DFT results

1. the gas-phase dissociation InCl(OH)2 → InCl(OH) + OH: r²SCAN-D4//ωB97X-D3(BJ) (remark: not checked against measurements) energy required to break the bond at T = 0 K 3.33 eV
2. loss of AsH3 from BCl2(AsH3) to give BCl2 in the gas phase: PBE0-D3(BJ)//ωB97X-D3(BJ) (remark: not checked against measurements) energy required to break the bond at T = 0 K 0.56 eV
3. gas-phase dissociation ZnEt(OH) → Zn(OH) + C2H5: ωB97M-V//ωB97X-D3(BJ) (remark: not checked against measurements) energy required to break the bond at T = 0 K 2.99 eV
4. gas-phase dissociation Ga(CH2SiMe3)Cl2 → GaCl2 + CH2SiMe3: PBE0-D3(BJ)//ωB97X-D3(BJ) (remark: not checked against measurements) energy required to break the bond at T = 0 K 3.20 eV
5. reaction ZnCl2(CO)(g) → ZnCl(CO)(g) + Cl(g): CCSD(T)//ωB97X-D3(BJ) (remark: not checked against measurements; a ligand is only loosely held, with no true bond) energy required to break the bond at T = 0 K 4.57 eV
6. reaction HfH3(g) → HfH2(g) + H(g): B2GP-PLYP-D3(BJ)//ωB97X-D3(BJ) (remark: not checked against measurements) energy required to break the bond at T = 0 K 3.16 eV
7. gas-phase dissociation MoO(NMe2) → Mo(NMe2) + O: r²SCAN-D4//ωB97X-D3(BJ) (remark: not checked against measurements) energy required to break the bond at T = 0 K 6.78 eV
8. gas-phase dissociation HfH(NMe2)2 → Hf(NMe2)2 + H: PBE0-D3(BJ)//ωB97X-D3(BJ) (remark: not checked against measurements) energy required to break the bond at T = 0 K 3.04 eV
9. gas-phase dissociation SnCl2(NHMe2) → SnCl(NHMe2) + Cl: ωB97M-V//ωB97X-D3(BJ) (remark: not checked against measurements) energy required to break the bond at T = 0 K 4.19 eV
10. gas-phase dissociation Ru(allyl)Br(CO)2 → Ru(allyl)(CO)2 + Br: B2GP-PLYP-D3(BJ)//ωB97X-D3(BJ) (remark: not checked against measurements) energy required to break the bond at T = 0 K 2.69 eV
11. gas-phase dissociation ZrCl(NMe2) → ZrCl + NMe2: ωB97M-V//ωB97X-D3(BJ) (remark: not checked against measurements; a ground state's spin is unsure) energy required to break the bond at T = 0 K 3.96 eV
12. loss of NH2 from Y(NH2)2 to give Y(NH2) in the gas phase: ωB97M-V//ωB97X-D3(BJ) (remark: not checked against measurements) energy required to break the bond at T = 0 K 3.58 eV
13. gas-phase dissociation ZrCl2(OMe) → ZrCl2 + OCH3: CCSD(T)//ωB97X-D3(BJ) (remark: not checked against measurements) energy required to break the bond at T = 0 K 5.41 eV
14. loss of OH from HfCl3(OH) to give HfCl3 in the gas phase: B2GP-PLYP-D3(BJ)//ωB97X-D3(BJ) (remark: not checked against measurements) energy required to break the bond at T = 0 K 5.81 eV
15. gas-phase dissociation SnCl4(NMe3) → SnCl3(NMe3) + Cl: r²SCAN-D4//ωB97X-D3(BJ) (remark: not checked against measurements) energy required to break the bond at T = 0 K 3.27 eV
16. reaction CH2(g) → CH(g) + H(g): r²SCAN-D4//ωB97X-D3(BJ) (remark: not checked against measurements) energy required to break the bond at T = 0 K 4.69 eV